Simulation summary

According to PBEsol on r2SCAN+rVV10 geometries, a free-standing (001) film of 6 cation layers cut from polar orthorhombic (Pca21) HfO2 (polar axis c, 1×2 cell, with 2 × (OH⁻ added on the positive face and H⁺ added on the negative face), doped with 1 Al for Hf and 1 F for O per 52 Å² cell, dopants in the outermost cation layer at the polarization's negative face) (remark: not checked against measurements) has a solution energy (taking up corundum and HF and giving off monoclinic HfO2 and H2O) of -1.522 eV per Al.